First-principles data

PBEsol on r2SCAN+rVV10 geometries gives Al impurity replacing Hf at the 180° DW on (010) in the polar o-phase (Pca2_1) of Hf<sub>0.5</sub>Zr<sub>0.5</sub>O<sub>2</sub> (with the tetragonal pattern reversed and the polar layers in register, which is locally Pbca, cations ordered in planes that alternate along c, at +1% biaxial strain across the polar axis, charge -1, defect at (0, 0, 0) of the non-polar parent's cell, one defect per 53 Å² of wall) (remark: not checked against measurements; uncorrected for its images' field, which can attract the wall) a binding energy to the wall (positive if they attract) of 0.001 eV and a size of its energy difference between the two domains of 0.000 eV. r2SCAN on r2SCAN+rVV10 geometries gives wurtzite AlN with Li replacing Al at the 180° domain wall on (11-20) (defect in the -2 charge state, armchair inversion domain wall, 1 defect/107 Å² of wall) (remark: not checked against measurements; uncorrected for its images' field, which can attract the wall) a binding energy to the wall (positive if they attract) of 0.112 eV and a size of its energy difference between the two domains of 0.000 eV. r2SCAN+rVV10 predicts that Sc in place of Al at the 180° domain wall on (21-30) in wurtzite AlN (an IDB* with a kink every 2½ cells, whose step moves those kinks, at +4% biaxial strain across the polar axis, charge 0, one defect per 83 Å² of wall) (remark: not checked against measurements) has a binding energy to the wall (positive if they attract) of 0.156 eV and a size of its energy difference between the two domains of 0.000 eV. PBEsol on r2SCAN+rVV10 geometries gives Al substituting for Zr paired with an O vacancy at the 180° domain wall on (010) in polar orthorhombic (Pca2₁) ZrO<sub>2</sub> (tetragonal mode unflipped at the wall, zero polar-layer shift, total defect charge +1, sites (0, 0, 0) and (-0.25, -0.25, 0.25) of the nonpolar prototype cell, 3-fold O site, areal pair density 1/(54 Å²)) (remark: not checked against measurements; the wall slides freely from some places; uncorrected for its images' field, which can attract the wall) a binding energy to the wall (positive if they attract) of 0.960 eV. r2SCAN+rVV10 predicts that the V_O–Y_Hf defect associate at the (011) wall between head-to-tail 90° domains in polar Pca2₁ Hf<sub>0.5</sub>Zr<sub>0.5</sub>O<sub>2</sub> (a twin that exchanges b and c, by the operation (a,c,b), cations ordered in planes that alternate along a, charge +1, defect at (0, 0, 0) and (0.25, -0.25, -0.25) of the non-polar parent's cell, 3-fold O site, one defect per 75 Å² of wall) (remark: not checked against measurements; the periodic cell distorts the wall's potential step; the wall slides freely from some places; uncorrected for its images' field, which can attract the wall) has a binding energy to the wall (positive if they attract) of 0.635 eV. HSE06 on r2SCAN+rVV10 geometries predicts that substitutional F on the O site at the 180° domain wall lying in the (100) plane of tetragonal PbTiO<sub>3</sub> (SrTiO<sub>3</sub>-clamped a and b axes, net charge +1 on the defect, crystal coordinates (0.5, 0.5, 0) in the non-polar parent cell, defect density on the wall 1 per 65 Å²) (remark: not checked against measurements; uncorrected for its images' field, which can attract the wall) has a binding energy to the wall (positive if they attract) of 0.180 eV and a size of its energy difference between the two domains of 0.001 eV. r2SCAN on r2SCAN+rVV10 geometries predicts that C in place of N at the 180° domain wall on (21-30) in wurtzite AlN (an IDB* with a kink every 2½ cells, whose step moves those kinks, charge -1, one defect per 82 Å² of wall) (remark: not checked against measurements; uncorrected for its images' field, which can attract the wall) has a binding energy to the wall (positive if they attract) of 0.014 eV and a size of its energy difference between the two domains of 0.000 eV. PBEsol on r2SCAN+rVV10 geometries predicts that H impurity replacing O at the 180° DW on (010) in the polar o-phase (Pca2_1) of Hf<sub>0.5</sub>Zr<sub>0.5</sub>O<sub>2</sub> (with the tetragonal pattern reversed and the polar layers in register, which is locally Pbca, cations ordered in planes that alternate along c, charge +1, defect at (0.25, 0.75, 0.25) of the non-polar parent's cell, 3-fold O site, one defect per 53 Å² of wall) (remark: not checked against measurements; uncorrected for its images' field, which can attract the wall) has a binding energy to the wall (positive if they attract) of 0.004 eV and a size of its energy difference between the two domains of 0.000 eV. LDA on r2SCAN+rVV10 geometries predicts that La substituting for Hf paired with an O vacancy at the 180° domain wall on (010) in polar orthorhombic (Pca2₁) HfO<sub>2</sub> (X<sub>2</sub>^- mode changes sign across the DW, polar layers unshifted (locally Pbca), q = +1, pair at (0, 0, 0) and (0.25, -0.25, 0.25) in the nonpolar reference cell, O_3c site, 1 pair/53 Å² of DW) (remark: not checked against measurements; the defect's form is only metastable; a lower form on the path isn't counted; uncorrected for its images' field, which can attract the wall) has a binding energy to the wall (positive if they attract) of -0.038 eV. LDA on r2SCAN+rVV10 geometries gives Si_Al–C_N pair at the 180° (21-30) domain wall in wurtzite AlN (IDB* structure, kink-kink separation 2.5 cells, kink-mediated wall motion using the existing kinks, charge q = 0, defect at (0.333, 0.667, 0) + (-0.333, 0.333, 0) in nonpolar-parent fractional coordinates, areal density 1/(82 Å²) on the wall) (remark: not checked against measurements) a binding energy to the wall (positive if they attract) of 0.070 eV and a size of its energy difference between the two domains of 0.000 eV. LDA on r2SCAN+rVV10 geometries gives substitutional Sc on the Ga site with a paired N vacancy at the 180° domain boundary on the (10-10) plane in wurtzite GaN ({10-10} inversion domain boundary, IDB* structure, charge state q = +1, defect at (0.333, 0.667, 0) and (-0.333, 0.333, 0) in fractions of the nonpolar parent cell, defect coverage one per 99 Å²) (remark: not checked against measurements; uncorrected for its images' field, which can attract the wall) a binding energy to the wall (positive if they attract) of 0.410 eV and a size of its energy difference between the two domains of 0.000 eV. r2SCAN on r2SCAN+rVV10 geometries gives a missing O atom at the (010) 180° domain wall of ferroelectric orthorhombic Hf<sub>0.5</sub>Zr<sub>0.5</sub>O<sub>2</sub> (space group Pca2₁) (with the tetragonal pattern reversed and the polar layers in register, which is locally Pbca, cations ordered in planes that alternate along c, charge 0, defect at (0.25, 0.75, 0.25) of the non-polar parent's cell, 3-fold O site, one defect per 53 Å² of wall) (remark: not checked against measurements) a binding energy to the wall (positive if they attract) of 0.013 eV and a size of its energy difference between the two domains of 0.001 eV. r2SCAN on r2SCAN+rVV10 geometries gives wurtzite AlN with Ti replacing Al at the 180° domain wall on (11-20) (defect in the +1 charge state, armchair inversion domain wall, 1 defect/107 Å² of wall) (remark: not checked against measurements; uncorrected for its images' field, which can attract the wall) a binding energy to the wall (positive if they attract) of 0.073 eV and a size of its energy difference between the two domains of 0.000 eV. PBEsol on r2SCAN+rVV10 geometries predicts that Ga in place of Al at the 180° domain wall on (21-30) in wurtzite AlN (an IDB* with a kink every 2½ cells, whose step moves those kinks, charge 0, one defect per 123 Å² of wall) (remark: not checked against measurements) has a binding energy to the wall (positive if they attract) of 0.001 eV and a size of its energy difference between the two domains of 0.000 eV. r2SCAN+rVV10 gives a missing O atom at the (010) 180° domain wall of ferroelectric orthorhombic ZrO<sub>2</sub> (space group Pca2₁) (tetragonal mode preserved across the wall, polar layers in registry, charge state 0, defect at (0.25, 0.75, 0.25) in the nonpolar parent cell, 3-fold coordinated O site, one defect per 54 Å² of wall) (remark: not checked against measurements) a binding energy to the wall (positive if they attract) of 0.180 eV and a size of its energy difference between the two domains of 0.000 eV. PBEsol on r2SCAN+rVV10 geometries predicts that N in place of O at the 180° domain wall on (010) in polar orthorhombic (Pca21) ZrO2 (with the tetragonal pattern reversed and the polar layers in register, which is locally Pbca, charge -1, defect at (0.25, 0.75, 0.25) of the non-polar parent's cell, 3-fold O site, one defect per 54 Å² of wall) (remark: not checked against measurements; uncorrected for its images' field, which can attract the wall) has a binding energy to the wall (positive if they attract) of 0.050 eV and a size of its energy difference between the two domains of 0.000 eV. r2SCAN on r2SCAN+rVV10 geometries gives Zr in place of Al at the 180° domain wall on (10-10) in wurtzite AlN (the zigzag inversion boundary IDB*, charge +1, one defect per 93 Å² of wall) (remark: not checked against measurements; uncorrected for its images' field, which can attract the wall) a binding energy to the wall (positive if they attract) of 0.017 eV and a size of its energy difference between the two domains of 0.000 eV. r2SCAN+rVV10 gives La impurity replacing Hf at the 180° DW on (010) in the polar o-phase (Pca2_1) of Hf<sub>0.5</sub>Zr<sub>0.5</sub>O<sub>2</sub> (with the tetragonal pattern kept and the polar layers in register, cations ordered in planes that alternate along c, at +1% biaxial strain across the polar axis, charge -1, defect at (0, 0, 0) of the non-polar parent's cell, one defect per 53 Å² of wall) (remark: not checked against measurements; uncorrected for its images' field, which can attract the wall) a binding energy to the wall (positive if they attract) of 0.165 eV and a size of its energy difference between the two domains of 0.000 eV. r2SCAN on r2SCAN+rVV10 geometries predicts that wurtzite AlN with Mg replacing Al at the 180° domain wall on (10-10) (zigzag inversion domain boundary IDB*, +4% biaxial strain in the basal plane, charge state -1, one defect per 94 Å² of wall area) (remark: not checked against measurements; uncorrected for its images' field, which can attract the wall) has a binding energy to the wall (positive if they attract) of 0.132 eV and a size of its energy difference between the two domains of 0.000 eV. r2SCAN+rVV10 gives Ce impurity replacing Hf at the 180° DW on (010) in the polar o-phase (Pca2_1) of HfO<sub>2</sub> (tetragonal motif maintained across the boundary, polar layers not offset, defect with charge 0 at (0, 0, 0) in the paraelectric parent cell, 53 Å² of boundary per defect) (remark: not checked against measurements) a binding energy to the wall (positive if they attract) of 0.267 eV and a size of its energy difference between the two domains of 0.001 eV. r2SCAN on r2SCAN+rVV10 geometries predicts that Al in place of Hf at the 180° domain wall on (100) in polar orthorhombic (Pca21) HfO2 (with the tetragonal pattern kept and the polar layers in register, charge -1, defect at (0, 0, 0) of the non-polar parent's cell, one defect per 51 Å² of wall) (remark: not checked against measurements; the fixed cell favours places midway through a step; uncorrected for its images' field, which can attract the wall) has a binding energy to the wall (positive if they attract) of 0.066 eV. PBEsol on r2SCAN+rVV10 geometries predicts that wurtzite AlN with Hf replacing Al at the 180° domain wall on (21-30) (kinked IDB*, kink spacing 2½ cells, migrating by kink motion, charge state +1, one defect per 123 Å² of wall) (remark: not checked against measurements; uncorrected for its images' field, which can attract the wall) has a binding energy to the wall (positive if they attract) of 0.060 eV and a size of its energy difference between the two domains of 0.000 eV. r2SCAN on r2SCAN+rVV10 geometries predicts that Sc impurity replacing Hf at the 180° DW on (010) in the polar o-phase (Pca2_1) of HfO<sub>2</sub> (tetragonal order reversed and polar layers in registry across the DW (local Pbca structure), defect charge -1, site (0, 0, 0) of the nonpolar reference cell, 1 defect/53 Å² of DW) (remark: not checked against measurements; uncorrected for its images' field, which can attract the wall) has a binding energy to the wall (positive if they attract) of 0.020 eV and a size of its energy difference between the two domains of 0.000 eV. HSE06 on r2SCAN+rVV10 geometries predicts that a vacancy of O at the 180° domain wall on (010) in polar orthorhombic (Pca21) HfO2 (with the tetragonal pattern kept and the polar layers in register, charge +1, defect at (0.25, 0.75, 0.25) of the non-polar parent's cell, 3-fold O site, one defect per 53 Å² of wall) (remark: not checked against measurements; a lower form on the path isn't counted; uncorrected for its images' field, which can attract the wall) has a binding energy to the wall (positive if they attract) of 0.073 eV. PBEsol on r2SCAN+rVV10 geometries predicts that wurtzite AlN with Cr replacing Al at the 180° domain wall on (11-20) (defect in the 0 charge state, armchair inversion domain wall, 1 defect/107 Å² of wall) (remark: not checked against measurements) has a binding energy to the wall (positive if they attract) of 0.226 eV and a size of its energy difference between the two domains of 0.001 eV. LDA on r2SCAN+rVV10 geometries predicts that wurtzite AlN with B replacing Al at the 180° domain wall on (21-30) (kinked IDB*, kink spacing 2½ cells, migrating by kink motion, charge state 0, one defect per 123 Å² of wall) (remark: not checked against measurements) has a binding energy to the wall (positive if they attract) of 0.197 eV and a size of its energy difference between the two domains of 0.000 eV. HSE06 on r2SCAN+rVV10 geometries gives N in place of O at the 180° domain wall on (100) in polar orthorhombic (Pca21) Hf0.5Zr0.5O2 (with the tetragonal pattern reversed and the polar layers in register, cations ordered in planes that alternate along c, charge -1, defect at (0.25, 0.75, 0.25) of the non-polar parent's cell, 3-fold O site, one defect per 51 Å² of wall) (remark: not checked against measurements; the wall doesn't stay at some places; uncorrected for its images' field, which can attract the wall) a binding energy to the wall (positive if they attract) of 0.031 eV. r2SCAN on r2SCAN+rVV10 geometries predicts that Ti in place of Hf at the 180° domain wall on (010) in polar orthorhombic (Pca21) HfO2 (with the tetragonal pattern kept and the polar layers in register, charge 0, defect at (0, 0, 0) of the non-polar parent's cell, one defect per 53 Å² of wall) (remark: not checked against measurements) has a binding energy to the wall (positive if they attract) of 0.316 eV and a size of its energy difference between the two domains of 0.000 eV. LDA on r2SCAN+rVV10 geometries predicts that Gd impurity replacing Zr at the 180° DW on (010) in the polar o-phase (Pca2_1) of ZrO<sub>2</sub> (tetragonal motif maintained across the boundary, polar layers not offset, defect with charge -1 at (0, 0, 0) in the paraelectric parent cell, 54 Å² of boundary per defect) (remark: not checked against measurements; the wall slides freely from some places; uncorrected for its images' field, which can attract the wall) has a binding energy to the wall (positive if they attract) of 0.236 eV. PBEsol on r2SCAN+rVV10 geometries gives a missing N atom at the 180° domain boundary on (21-30) in wurtzite-phase AlN (kinked IDB*, kink spacing 2½ cells, migrating by kink motion, charge state +1, one defect per 82 Å² of wall) (remark: not checked against measurements; uncorrected for its images' field, which can attract the wall) a binding energy to the wall (positive if they attract) of 0.206 eV and a size of its energy difference between the two domains of 0.000 eV. LDA on r2SCAN+rVV10 geometries predicts that Sr substituting for Hf paired with an O vacancy at the 180° domain wall on (010) in polar orthorhombic (Pca2₁) HfO<sub>2</sub> (tetragonal mode unflipped at the wall, zero polar-layer shift, total defect charge 0, sites (0, 0, 0) and (0.25, -0.25, 0.25) of the nonpolar prototype cell, 3-fold O site, areal pair density 1/(53 Å²)) (remark: not checked against measurements; the defect partly reverses its neighbours; the defect changes its form as the wall passes; a layer can be half reversed, so the wall's places are only nominal) has a binding energy to the wall (positive if they attract) of 0.593 eV. PBEsol on r2SCAN+rVV10 geometries predicts that Y impurity replacing Zr at the 180° DW on (010) in the polar o-phase (Pca2_1) of ZrO<sub>2</sub> (tetragonal motif maintained across the boundary, polar layers not offset, defect with charge -1 at (0, 0, 0) in the paraelectric parent cell, 54 Å² of boundary per defect) (remark: not checked against measurements; uncorrected for its images' field, which can attract the wall) has a binding energy to the wall (positive if they attract) of 0.158 eV and a size of its energy difference between the two domains of 0.000 eV.